{"formula": "hcp Ru(0001) / 14.7 O atoms per nm² / CsCl-type NiAl(110) junction", "case": "layers bottom-up, 13:7 surface cells, max. strain 1.1%, close-packed directions parallel", "xc": "r2SCAN", "remark": "an idealized interface; a lower structure may exist", "mean net atomic charge of interlayer O (Bader analysis) [e]": -1.65, "nearest-neighbor O-Al distance (shortest) [Å]": 1.77, "nearest-neighbor O-Ni distance (shortest) [Å]": 1.91, "nearest-neighbor O-Ru distance (shortest) [Å]": 2.16}
{"formula": "fcc Ir(001)/O (3.4 atoms/nm²)/fcc Ir(001) interface", "case": "written bottom/top, parallel close-packed rows", "xc": "r2SCAN", "remark": "an idealized interface", "mean net atomic charge of interlayer O (Bader analysis) [e]": -0.85, "nearest-neighbor O-Ir distance (shortest) [Å]": 1.97}